Computed values

Sr₃Au₄Cu₂ [C2/m], neutral oxygen interstitial defect (Oᵢ), 27-atom cell, from the pure elements
functional: DFT-HSE06
remark: doubtful: it includes the strain energy of another functional's geometry
defect formation enthalpy ΔHf: -2.5 eV

Heusler HfNi₂Al, neutral aluminum on the nickel site (Al_{Ni}), 32-atom cell, from the pure elements
functional: WC
remark: doubtful: it includes the strain energy of another functional's geometry
defect formation enthalpy ΔHf: 1.0 eV

Ga6PAs5 [P31m], neutral Ga vacancy (site 3 of 3), 36-atom cell, from the pure elements
functional: DFT-PBEsol
remark: doubtful
defect formation enthalpy ΔHf: 3.0 eV

MgPt₆Bi [P4/mmm], neutral bismuth on the platinum site (Bi_{Pt}) (next to 4 Bi and 8 Pt), 32-atom cell, from the pure elements
functional: DFT-r2SCAN
defect formation enthalpy ΔHf: 2.9 eV

ThPtAl [P31m], neutral platinum vacancy (V_{Pt}) (6-fold site), 54-atom cell, from the pure elements
functional: DFT-r2SCAN
defect formation enthalpy ΔHf: 4.5 eV

Sn₂Si₅ [C2/m], neutral tin vacancy (V_{Sn}) (next to 3 Si and 1 Sn), 42-atom cell, Sn-rich
functional: DFT-HSE06
remark: doubtful: it includes the strain energy of another functional's geometry
defect formation enthalpy ΔHf: 3.7 eV

Au₂AgTe₄ [C2/c], neutral silver vacancy (V_{Ag}), 28-atom cell, from the pure elements
functional: PET-OMat-S (machine-learned potential)
defect formation enthalpy ΔHf: 0.7 eV

ScPt₇ [Fm-3m], neutral platinum vacancy (V_{Pt}) (next to 12 Pt), 32-atom cell, Sc-rich
functional: r2SCAN+SOC
defect formation enthalpy ΔHf: 1.0 eV

Ta₂V₃Ni [R-3m], neutral vanadium vacancy (Vac_{V}), 24-atom cell, from the pure elements
functional: DFT-HSE06
remark: doubtful: it includes the strain energy of another functional's geometry
defect formation enthalpy ΔHf: 2.5 eV

Ta₂CoAl₃ [R-3m], neutral tantalum vacancy (V_{Ta}), 24-atom cell, from the pure elements
functional: DFT-PBEsol
defect formation enthalpy ΔHf: 3.6 eV

Ta₂W₂MoN₅ [P-6m2], neutral molybdenum vacancy (V_{Mo}), 40-atom cell, from the pure elements
functional: PET-OMat-S (machine-learned potential)
defect formation enthalpy ΔHf: -1.5 eV

CaCo₅Zn₇ [C2], neutral zinc vacancy (V_{Zn}) (next to 1 Ca, 6 Co and 7 Zn), 26-atom cell, from the pure elements
functional: DFT-HSE06
remark: doubtful: it includes the strain energy of another functional's geometry
defect formation enthalpy ΔHf: 1.0 eV

ScInGe₂O₇ [C2], neutral interstitial indium (Inᵢ), 33-atom cell, from the pure elements
functional: DFT-r2SCAN
defect formation enthalpy ΔHf: 4.0 eV

Au₂CuSn₄ [C2/m], neutral copper on the tin site (Cu_{Sn}) (5-fold site), 28-atom cell, from the pure elements
functional: r2SCAN+SOC
remark: doubtful: it includes the strain energy of another functional's geometry
defect formation enthalpy ΔHf: 1.1 eV

NbV5Mo2 [I4/mmm], neutral Nb vacancy, 32-atom cell, from the pure elements
functional: DFT-HSE06
remark: doubtful: it includes the strain energy of another functional's geometry
defect formation enthalpy ΔHf: 2.8 eV

Co₄NiCu₃ [R-3m], neutral nickel vacancy (V_{Ni}), 32-atom cell, from the pure elements
functional: DFT-r2SCAN
defect formation enthalpy ΔHf: 1.4 eV

AsP, neutral arsenic vacancy (V_{As}) in a sheet, 32-atom cell, P-rich
functional: DFT (LDA)
remark: doubtful: it includes the strain energy of another functional's geometry
defect formation enthalpy ΔHf: 3.2 eV

InAl3As3Sb [R3m], neutral As interstitial, 32-atom cell, from the pure elements
functional: optPBE-vdW
defect formation enthalpy ΔHf: 2.8 eV

ZrNb₂N₃ [R32], neutral zirconium vacancy (V_{Zr}), 48-atom cell, from the pure elements
functional: DFT-PBEsol
defect formation enthalpy ΔHf: 3.0 eV

Rb2CaCl2I2 [I4/mmm], neutral Rb-on-Ca antisite, 35-atom cell, from the pure elements
functional: DFT-PBEsol
defect formation enthalpy ΔHf: 4.3 eV

RhAg₃Zn₄ [P4/mmm], neutral zinc on the silver site (Zn_{Ag}) (14-fold site), 32-atom cell, from the pure elements
functional: DFT-HSE06
remark: doubtful: it includes the strain energy of another functional's geometry
defect formation enthalpy ΔHf: 0.0 eV

Sc2AgGa2 [P4/mbm], neutral H interstitial, 30-atom cell, from the pure elements
functional: DFT (LDA)
remark: doubtful: it includes the strain energy of another functional's geometry
defect formation enthalpy ΔHf: -0.8 eV

PtAu₄Ag [Cmmm], neutral gold on the silver site (Au_{Ag}), 36-atom cell, from the pure elements
functional: DFT-HSE06
remark: doubtful: it includes the strain energy of another functional's geometry
defect formation enthalpy ΔHf: 0.2 eV

KLaGeS₄ [P2₁], neutral interstitial sulfur (Sᵢ), 28-atom cell, from the pure elements
functional: DFT-PBEsol
defect formation enthalpy ΔHf: 0.6 eV

HgSnS [P-1], neutral sulfur vacancy (V_{S}), 36-atom cell, from the pure elements
functional: DFT-HSE06
remark: doubtful: it includes the strain energy of another functional's geometry
defect formation enthalpy ΔHf: 1.5 eV

TiHf₂C₂N [P3m1], neutral carbon on the nitrogen site (C_{N}), 24-atom cell, from the pure elements
functional: PET-MAD-S 1.6 (machine-learned potential)
defect formation enthalpy ΔHf: 1.9 eV

SrPt₄ZnSb [P-1], neutral interstitial platinum (Ptᵢ), 42-atom cell, from the pure elements
functional: DFT-PBEsol
defect formation enthalpy ΔHf: 2.5 eV

HfZrS₂Se₂ [P2₁/m], neutral hafnium vacancy (V_{Hf}), 24-atom cell, from the pure elements
functional: DFT (LDA)
remark: doubtful: it includes the strain energy of another functional's geometry
defect formation enthalpy ΔHf: 6.2 eV

NbSe₂ICl [P-1], neutral selenium vacancy (V_{Se}) (site 2 of 2), 30-atom cell, from the pure elements
functional: HSE06+D3(BJ)
remark: doubtful: it includes the strain energy of another functional's geometry
defect formation enthalpy ΔHf: 0.8 eV

Sr₂RuRhO₆ [R-3], neutral hydrogen interstitial defect (Hᵢ), 30-atom cell, from the pure elements
functional: SevenNet-l3i5+D3(BJ) (machine-learned potential)
defect formation enthalpy ΔHf: -0.2 eV

SrMg₆Al₂ [P4/mmm], neutral aluminum vacancy (V_{Al}), 72-atom cell, from the pure elements
functional: r2SCAN+rVV10
defect formation enthalpy ΔHf: 0.7 eV

Pd₂Ni₂AgIn₅ [P3m1], neutral indium vacancy (V_{In}) (site 5 of 5), 30-atom cell, from the pure elements
functional: DFT (LDA)
remark: doubtful: it includes the strain energy of another functional's geometry
defect formation enthalpy ΔHf: 2.8 eV